Compound; System; Method; Remark; Energy change on moving the defect from bulk MoSi2 to the boundary (negative if energetically favourable) [eV]
diffusion of the Si vacancy along the coincidence interface of tetragonal MoSi2(110) with Si-terminated 3C-SiC(111); domain-matched at 4:9 surface unit cells, 0.1° twist, SiC carrying strains of -2% and -2.3%; RPBE; "the same calculation in r2SCAN missed its lab check; an idealized interface"; -0.94
diffusion of the Si vacancy along the coincidence interface of tetragonal MoSi2(110) with Ta-terminated WC-type TaN(0001); matched at 4:9 surface cells, rotated by 0.1°, TaN strained by 2.8% and 2.5%; RPBE; "the same calculation in r2SCAN missed its lab check; an idealized interface"; -1.72
diffusion of the Mo self-interstitial along the coincidence interface of tetragonal MoSi2(110) with Ti(0001); 4:9 surface cells in registry, relative rotation 0.1°, titanium strained by 2.8% and 2.5%; DFT-PBEsol; "the same calculation in r2SCAN missed its lab check; an idealized interface; metastable, as the host can rebuild around the defect"; -5.91
diffusion of the Si vacancy along the coincidence interface of tetragonal MoSi2(110) with N-terminated TiN(111); domain-matched at 4:9 surface unit cells, 0.1° twist, TiN carrying strains of 0.9% and 0.6%; RPBE; "the same calculation in r2SCAN missed its lab check; an idealized interface"; -1.54
diffusion of the Mo self-interstitial along the coincidence interface of tetragonal MoSi2(110) with β-Si3N4(0001); matched at 3:1 surface cells, rotated by 29.9°, Si3N4 strained by 3.1% and 2.8%; RPBE; "the same calculation in r2SCAN missed its lab check; an idealized interface; metastable, as the host can rebuild around the defect"; -6.69
diffusion of the Si self-interstitial along the (211) twin boundary in C11b MoSi2; -; DFT-PBEsol; not checked against measurements; -3.98